Calculated properties

We ran vdW-DF2 on ordered TaPdGe0.5Si0.5 in #26 and found that its formation enthalpy is -0.22 eV atom⁻¹. When BaCaNH in #186 is calculated with r²SCAN+D3(BJ), the formation enthalpy is -0.65 eV atom⁻¹. We ran r²SCAN on Cd2Be3Te5 in #119 and found that its formation enthalpy is -0.45 eV atom⁻¹. When Y6In3O2 in #139 is calculated with WC (remark: doubtful: it includes the strain energy of another functional's geometry), the formation enthalpy is -1.41 eV atom⁻¹. When MgLaAgPb2 in #119 is calculated with HSE, the formation enthalpy is -0.38 eV atom⁻¹. When Hf2AlO in #194 is calculated with MACE-MPA-0 (machine-learned potential), the formation enthalpy is -1.34 eV atom⁻¹. We ran GGA-PBEsol on Ta2Se5 in #15 and found that its formation enthalpy is -0.51 eV atom⁻¹. We ran GGA-PBEsol on Mg4RhHg2Ag in #166 and found that its formation enthalpy is -0.31 eV atom⁻¹.